DFT results

interstitial H near the interface of Si3N4 on the polar faces of GaN (3.7 Å into the GaN from interface 1, the Ga face, (0001), of GaN against Si3N4, bonded to 1 N at charge +1, bonded to 2 Ga at charge -1) was studied in HSE06 (remark: one site in one model; shallow levels aren't counted; its depth differs with its charge), where its stable charge with the Fermi level at the VBM of GaN equals 1 e and its stable charge with the Fermi level at the CBM of GaN equals -1 e.
the V_O + 2H defect close to the interface of SiO$_{2}$ on the polar faces of GaN (0.7 Å into the amorphous SiO2 from interface 1, the Ga face, (0001), of GaN against SiO2) was studied in TASK (remark: one site in one model; shallow levels aren't counted), where its stable charge with the Fermi level at the VBM of GaN equals 2 e and its stable charge with the Fermi level at the CBM of GaN equals 0.00 e.